DFT results

The band of the bend of OH bonded to Ga and W (mixed with the W-F stretch of F bonded to W; the lower in wavenumber of 2 such; one mode per cell) at the reacting site after the step O-H* + WF6 → O-WF5* + HF on amorphous InGaZnO4 with 6.9 OH per nm² (1.2 nm² cell) was studied in PBEsol (remark: such values missed their lab check in r2SCAN+rVV10; one small patch, and a learned potential made the glass; the product may have lower forms), where its vibrational frequency in the harmonic approximation equals 677 1/cm.